Computed values

## intermediate in the aqueous cleavage of the Si-C bond of Si(OH)3-CH2Cl (a cluster model of a low-k film, as made or after a plasma) by HF, 3 further explicit waters, etchant at 1 mol/L, associative path; at this point: adduct
B3LYP-D4/C-PCM results
Si–C_LG distance (LG: leaving group): 1.906 Å
new-bond length d(Si–F): 1.757 Å
angle between the newly bound group and the leaving group at the reaction center: 86 °

## the reaction CH2C* + O* → CHC* + OH* on Ru(10-11)
rev-vdW-DF2 results
length of the breaking C-H bond in the transition state: 1.33 Å
dTS(H-O), forming bond: 1.38 Å
magnitude of the imaginary vibrational wavenumber at the saddle point, slab kept rigid: 1353 cm^-1
net Bader charge of the adsorbate at the transition state: -1.36 e
zero-point energy contribution to the forward activation barrier: -0.17 eV

## adsorbate-free m-HfO2(001), etch step (*F)3(*O)2(*OH)HfF → the surface without it + HfF4(g) (HfF4 leaving; once the site has reacted with 4 HF), 1.06 nm² cell
RPBE//r2SCAN+rVV10 results
remark: not checked against measurements; it's only for a move to another site; the surface is metastable, as it has a lower form
ΔE_rxn before desorption of the products: -0.21 eV

## the reaction TiF* → Ti* + F* on Si/Ti-terminated Ti5Si3(0001)
optB88-vdW//rev-vdW-DF2 results
remark: the same calculation in rev-vdW-DF2 missed its lab check
transition-state energy relative to the adsorbed reactant: 0.73 eV

## amorphous InGaZnO4, O atom (bonded to 1 Ga and 3 Zn at 1.92 to 2.06 Å), defect-free, quenched sample 6
r2SCAN with semicore states results
remark: such values missed their lab check; a learned potential made the glass
C_Q(¹⁷O): -1.03 MHz

## non-crystalline In–Ga–Zn oxide with [In]:[Ga]:[Zn] = 3:1:2, O atom (bonded to 4 Zn; 2.91 Å from the defect) at an O vacancy holding one H (charge +1; as H on metal; the missing O was bonded to 2 In and 2 Zn; nearest metals Zn at 1.9 Å, In at 2.1 Å, In at 2.9 Å, Zn at 3.1 Å and Ga at 3.1 Å)
r²SCAN results
remark: such values missed their lab check; a learned potential made the glass
C_Q(¹⁷O): 0.86 MHz
quadrupole asymmetry parameter η: 0.65

## clean W(110) vs. a-Si3N4 bearing 4.3 NH2/nm² and 4.3 NH/nm², initial uptake of tetrakis(tert-butoxo)hafnium after the inhibitor bis(dimethylamino)dimethylsilane (100 Pa; a full layer wherever it stays), precursor at 10 Pa
transition-state theory on r2SCAN+rVV10 (no better than guessing on published processes) results
remark: this method missed its lab check on sticking probabilities; first steps on ideal surfaces, not a film's selectivity; one patch of a glass that a learned potential made; the slab has a lower form; this approach missed its lab check on selectivity; uptake on W(110) may be too high
decadic logarithm of the uptake rate ratio r(W(110))/r(Si3N4) at 150 °C: -16.5
decadic logarithm of the uptake rate ratio r(W(110))/r(Si3N4) at 250 °C: -14.2
decadic logarithm of the uptake rate ratio r(W(110))/r(Si3N4) at 350 °C: -12.0

## gas-phase dissociative electron attachment e⁻ + GaMe2(Me-amd) → GaMe(Me-amd) + CH3⁻, Me-amd: N,N'-dimethylacetamidinato
B2GP-PLYP-D3(BJ)//ωB97X-D3(BJ) results
remark: not checked against measurements
thermodynamic threshold energy at 0 K: 3.33 eV

## CO on Si-terminated RhSi(011) in the MnP structure, indexed with b < a < c
detailed balance with unit sticking on r2SCAN+rVV10//rev-vdW-DF2 results
remark: the same calculation in rev-vdW-DF2 missed its lab check on binding energies
lg(k_des/s⁻¹) at T = 200 °C: 2.7
lg(k_des/s⁻¹) at T = 300 °C: 5.0
lg(k_des/s⁻¹) at T = 400 °C: 6.5

## amorphous In-Ga-Zn oxide (In:Ga:Zn = 1:3:6), O atom (bonded to 1 In, 1 Ga and 2 Zn; 3.12 Å from the defect) at an O vacancy holding one H (charge +1; as H on metal; the missing O was bonded to 1 In and 2 Zn; nearest metals Zn at 1.9 Å, In at 2.1 Å, Zn at 2.4 Å, Zn at 3.0 Å and Zn at 3.0 Å)
r²SCAN results
remark: such values missed their lab check; a learned potential made the glass
C_Q(¹⁷O): -2.32 MHz
quadrupole asymmetry parameter η: 0.59

## BHF2 adsorbed on Mo(111)
rev-vdW-DF2 results
remark: this method missed its lab check
binding energy to the surface (negative if bound): -1.18 eV
formation energy relative to HF(g), BH3(g) and H2(g): -4.13 eV

## the aqueous cleavage of the Zn-O bond of Zn(OH)(H2O)2-OZn(OH)(H2O)2 (a cluster model of an oxide of In, Ga, Zn or Sn, such as IGZO or ITO) by two HF, 3 further explicit waters, etchant at 1 mol/L, its parts already together, a path on which the metal first binds the new group
ωB97M-V/SMD//B3LYP-D4 results
remark: this method missed its lab check; includes the metal's uptake of water; the metal may hold too few waters; forms with a further bridge, which can be much lower, were left out
electronic energy change from the isolated reactants to the product complex: -144.0 kJ mol⁻¹

## AlN(11-20) clean surface, reaction Sc (adatom) + Al (top layer) → Sc (top layer) + Al (adatom) (incorporation of an adatom), 1.07 nm² cell
r2SCAN+rVV10 results
remark: includes a rearrangement of the surface
average Sc–host bond length for Sc in the top layer: 2.06 Å

## substrate-free film of 2 cation layers cut parallel to (0001) from a wurtzite-type GaN crystal (P63mc), 2×2 cell, with 1 × (N³⁻ added on the positive face and N³⁻ taken off on the negative face) per 35 Å² cell, faces named by its polarization as cut
r2SCAN+rVV10 results
remark: not checked against measurements; the film left that phase as it relaxed, and what it became depends on the search; the phase may yet survive in DFT
mean cation–N bond length for 3-coordinate N on the negatively polarized surface: 1.86 Å
average net Bader charge of N with 3 cation neighbors at the P− surface: -1.52 e
mean cation–N bond length for 4-coordinate N on the negatively polarized surface: 1.98 Å
average net Bader charge of N with 4 cation neighbors at the P− surface: -1.58 e

## one extra Cu atom in organosilicate glass (SiCOH) with a 1:1 methyl:Si ratio, mean over cells' lowest sites
r2SCAN+rVV10 on r2SCAN geometries results
remark: not checked against measurements; the glass is a bond-switching model; inside a band
(+2/+1) level relative to the valence band maximum: -0.32 eV

## adsorbed NF3 on hydroxylated bixbyite-type Y2O3(111), 3.1 bridging OH/nm², coverage 0.52 per nm², intact
r2SCAN+rVV10 results
remark: at best metastable, as a reacted form is lower in r2SCAN+rVV10
q_ads (Bader, net): -0.04 e
vacuum energy level shift on adsorption: -0.06 eV

## interstitial N at the coincidence interface of C54 TiSi2(001) with Ru(0001), one solute atom per 0.79 nm², matched at 1:3 surface cells, rotated by 29.9°, Ru strained by 2% and 1.4%, with a the shortest axis and c the longest
RPBE results
remark: not checked against measurements; an idealized interface, with no sites tried inside the Ru
ΔE_seg for the preferred segregation site, vs an interstitial site in bulk TiSi2 (<0 = bound): -0.28 eV

## Si3N4 in P63/m, β-Si3N4-type structure, in shear on (01-10) along [0001], other stresses relaxed
r²SCAN results
change in volume when sheared to 1.4% strain: 0.0 %
change in volume when sheared to 3.5% strain: 0.0 %
change in volume when sheared to 7% strain: -0.2 %
change in volume when sheared to 10.5% strain: -0.3 %
change in volume when sheared to 14% strain: -0.6 %
change in volume when sheared to 17.5% strain: -1.0 %

## amorphous In-Ga-Zn oxide (In:Ga:Zn = 1:1:4), Ga atom (neighbours O at 1.87, 1.92, 1.94, 1.95 and 2.02 Å; nearest metal Zn at 2.99 Å; 2.47 Å from the defect) at interstitial H (charge +1; as a hydroxyl; nearest metals Ga at 2.5 Å, Zn at 2.5 Å, Zn at 2.6 Å, Zn at 2.7 Å and In at 2.8 Å)
r2SCAN ΔSCF results
remark: not checked against measurements; a learned potential made the glass; without the cell's charged background, about 0.2 eV higher per unit of positive charge
Ga 2p XPS binding energy shift vs. the mean over Ga atoms in the defect-free film: 0.20 eV

## porous OSG (SiCOH) with CH3/Si = 2/3 (Si27C18O45H54 cell), reaction Si-CH3 + H2 → Si-H + CH4 of one molecule with one Si-CH3 bond, at one 1.84 Å bond picked as typical, with the attacked Si bonded to 3 O and 1 C, and the leaving C to 3 H and 1 Si at angles of 111°, 111° and 112° to the bond, with the molecule beside it, before it reacts
r2SCAN+rVV10 results
remark: the glass is a bond-switching model
net atomic charge on the attacked Si (Bader): 3.17 e
leaving C Bader charge: -0.72 e
Bader charge of the molecule-derived attacking H: 0.00 e
net Bader charge on the transferring H: 0.00 e

## transition state of the gas-phase reaction MoO2Br2 + SiH(OSiH3)3 → MoH(O)(OSi(OSiH3)3)Br2, singlet path; second reactant: a molecular model of a hydride; surface modeled: silica
ωB97X-D3(BJ) results
abs(ν_imag): 204 cm^-1
Mo–Si bond length (additional bond between the reactants): 2.83 Å
Mayer bond order of the additional Mo–Si bond between the two reactants: 0.25
q_Hirshfeld (first reactant fragment): -0.01 e

## dissociation of WCl2(OH) into WCl(OH) and Cl in the gas phase
CCSD(T)//ωB97X-D3(BJ) results
remark: not checked against measurements; a ground state's spin is unsure
ΔE_diss(0 K): 4.19 eV

## amorphous oxide of In and Ga in the atomic ratio 3:1, In atom (bonded to 5 O and 1 H; to 5 O without the defect; 2.00 Å from the defect) at interstitial H (charge -1; as H on metal; nearest metals In at 1.8 Å, In at 2.0 Å, Ga at 2.8 Å, In at 3.0 Å and Ga at 3.7 Å)
LAK on r2SCAN geometries results
remark: such values missed their lab check, which had only other elements; a learned potential made the glass; usually not the lowest form at this charge
¹¹⁵In quadrupole coupling C_Q (eQV_zz/h): 276 MHz

## c-In2O3, O–Sn defect pair (O_i–Sn_In), charge -1, on the In site with 6 O at 2.13 to 2.23 Å
r²SCAN results
Bader partial charge q on one oxygen atom lying 1.0 Å from the defect center: -1.27 e
O Bader charge averaged over 3 atoms located 2.1 Å from the center of the defect: -1.29 e
Bader partial charge q on one oxygen atom lying 2.6 Å from the defect center: -1.29 e
In Bader charge averaged over 3 atoms located 2.8 Å from the center of the defect: 1.96 e
Bader partial charge q on one oxygen atom lying 2.9 Å from the defect center: -1.28 e
Bader partial charge q on one oxygen atom lying 3.2 Å from the defect center: -1.28 e